crystal, space group, system, method, remark, relative energy taking the Cmm2 atomic ordering with 60% unlike-species pairs as zero [meV/atom]
orthorhombic ordered Ge0.5Si0.5ZrO4, #65, ordered Cmm2 structure with 80% unlike-atom pairs, LDA, doubtful: it includes the strain energy of another functional's geometry, 6.452